r2SCAN+rVV10 run on a-Si0.1C0.9 (3.235 g/cc) (remark: a learned potential made the glass) finished: pressure = 9.8 GPa
r2SCAN+rVV10 run on amorphous Si75N25 at 2.549 g/cm³ (remark: a learned potential made the glass) finished: pressure = 1.0 GPa